DFT results

DFT-LDA run on ordered Ga0.5Al0.5As (Pmn21), (110) slab, 7.2 Å film finished: calculated band gap = 0.57 eV
DFT (PBE) run on FeB-type TiSi (Pnma), (100) slab, 16.3 Å film finished: density of states within about 0.2 eV of the Fermi level = 0.523 states/eV per atom
DFT (PBEsol) run on ordered Mg3Sb0.5As1.5 (R-3m) finished: density of states within about 0.4 eV of the Fermi level = 0.108 states/eV per atom, shear modulus (Hill average) = 29.19 GPa, Young's modulus (Hill average) = 72.93 GPa, highest zone-centre vibration of the computed cell = 340.5 cm⁻¹, Poisson's ratio (Hill average) = 0.249, longitudinal speed of sound in a polycrystal = 5.126 km/s
DFT (PBEsol) run on Bi4Sb2Te9, freestanding sheet finished: ionization energy = 5.16 eV
HSE06@PBE run on GaP, (110) slab, 7.8 Å film finished: calculated band gap = 1.96 eV; vs expt.: bulk GaP (zincblende, F-43m): band gap 2.25 eV (indirect)
RPBE run on FeRu (P4/mmm), (110) slab, 9.1 Å film (remark: doubtful) finished: density of states within about 0.2 eV of the Fermi level = 1.749 states/eV per atom
DFT (PBEsol) run on SiC (C2), neutral Si-on-C antisite (site 1 of 3), 30-atom cell finished: density of states within about 0.4 eV of the Fermi level = 0.195 states/eV per atom
DFT (PBE) run on Hf2TiGeO8 (P2) finished: energy of mixing from HfTiO4 and HfGeO4 in the P2/c structure = -4.261 meV/atom
PBE0@PBE run on InAs, thin film exposing the (110) face, about 13 Å thick, with Sb for the outermost As finished: electron affinity = 3.91 eV
DFT (PBEsol) run on ordered Hf0.5Zr0.5S2 (P2/m) finished: calculated smallest direct gap = 0.819 eV
r2SCAN+D3(BJ) run on Ge3Si3N8 (P-6), Sb substituting for Si, 1 in 6 (remark: doubtful: it includes the strain energy of another functional's geometry) finished: substitution energy = 6.71 eV
revPBE run on NaBiS2 (R-3m), (11-20) surface, 4.1 Å film (remark: doubtful: it includes the strain energy of another functional's geometry) finished: surface energy = 0.18 J/m2
r2SCAN meta-GGA run on AgP2BiSe6, neutral Bi-on-Se antisite (3-fold site) in a sheet, 30-atom cell (remark: doubtful) finished: work function = 5.35 eV
DFT (PBE) run on SnGe2Se2Te (P3m1) (remark: without LO-TO splitting) finished: highest zone-center phonon frequency = 179 cm-1
SevenNet-0+D3(BJ) (machine-learned potential) run on Nb6AsP5 (C2) finished: formation energy = -0.96 eV/atom
vdW-DF-C09 run on IrCo3Ni2 (P-3m1), (10-10) slab, 8.8 Å film finished: net magnetic moment = 1.08 μB/atom
DFT (PBE) run on InBP2 (R3m), (11-20) slab, 5.4 Å film (remark: doubtful: it includes the strain energy of another functional's geometry) finished: surface energy = 0.14 J/m2
SevenNet-l3i5+D3(BJ) (machine-learned potential) run on Ga6PAs5 (P3m1), neutral missing As atom (site 3 of 5), 36-atom cell, from the pure elements finished: formation energy = 2.62 eV
DFT (PBE) run on Ge4H, sheet, with F for the outermost H finished: mean distance to the nearest neighbour = 2.191 Å, height between the outermost atoms = 14.19 Å, distance from a replaced site to the nearest atom of the rest of the film = 1.753 Å
PBE+D3(BJ) run on HfZrBr4Cl4 (P2) finished: volume = 30.0 Å³/atom
DFT (PBEsol) run on Cd4As2S (P3m1), (11-20) slab, 8.9 Å film finished: mean distance to the nearest neighbour = 2.498 Å, distance between the film's outermost nuclei = 7.593 Å, shortest distance between two atoms = 2.384 Å
CHGNet 0.3.0+D3(BJ) (machine-learned potential) run on ordered Sb2Se1.5Te1.5 (Cm), freestanding sheet, 1 layer finished: cleavage energy = 0.38 J/m2
AM05 run on Ba3ZrHf2O9 (P4/mmm), Bi-on-Hf substitution, 1 in 4 (remark: doubtful: it includes the strain energy of another functional's geometry) finished: substitution energy = 8.49 eV
HSE06 hybrid DFT run on PtSnS (P213), (001) slab, 9.2 Å film finished: calculated smallest direct gap = 1.229 eV